{"compound": "Zr2Te2Se", "space_group": "P-3m1", "method": "r²SCAN+rVV10", "formation enthalpy [eV atom⁻¹]": -1.19}
{"compound": "Na3Bi2MnS6", "space_group": "C2/m", "method": "DFT-r2SCAN", "formation enthalpy [eV atom⁻¹]": -0.92}
{"compound": "Ni2ZrIn", "space_group": "Pmma", "method": "DFT-r2SCAN", "formation enthalpy [eV atom⁻¹]": -0.40}
{"compound": "Mg2Pt9In", "space_group": "P4/mmm", "method": "DFT-r2SCAN", "formation enthalpy [eV atom⁻¹]": -0.56}
{"compound": "SrMnInCl5", "space_group": "C2/c", "method": "r²SCAN+U+rVV10", "formation enthalpy [eV atom⁻¹]": -1.83}
{"compound": "ScTi2Zn3", "space_group": "P4/mmm", "method": "DFT-r2SCAN", "formation enthalpy [eV atom⁻¹]": -0.28}
{"compound": "Li6Zr6HCl18", "space_group": "P1", "method": "DFT-r2SCAN", "formation enthalpy [eV atom⁻¹]": -1.95}
{"compound": "NiCuAu4", "space_group": "C2/m", "method": "DFT-r2SCAN", "formation enthalpy [eV atom⁻¹]": 0.07}
{"compound": "K4ReO4", "space_group": "C2/m", "method": "DFT-r2SCAN", "formation enthalpy [eV atom⁻¹]": -1.61}
{"compound": "Sc6NiPt5", "space_group": "Cmmm", "method": "DFT-r2SCAN", "formation enthalpy [eV atom⁻¹]": -1.17}
{"compound": "CsInSnBr4", "space_group": "I4mm", "method": "r²SCAN+rVV10", "formation enthalpy [eV atom⁻¹]": -1.10}
{"compound": "K3TlPa2Se6", "space_group": "C2/m", "method": "r²SCAN+rVV10", "formation enthalpy [eV atom⁻¹]": -1.48}
{"compound": "LaScIn", "space_group": "P4/nmm", "method": "DFT-r2SCAN", "formation enthalpy [eV atom⁻¹]": -0.39}
{"compound": "Cr5Fe3", "space_group": "Cmmm", "method": "DFT-r2SCAN", "formation enthalpy [eV atom⁻¹]": 0.17}
{"compound": "Sc2CoIr", "space_group": "P4/mmm", "method": "DFT-r2SCAN", "formation enthalpy [eV atom⁻¹]": -0.73}
{"compound": "Pd15Zn4Bi", "space_group": "P4/mmm", "method": "DFT-r2SCAN", "formation enthalpy [eV atom⁻¹]": -0.30}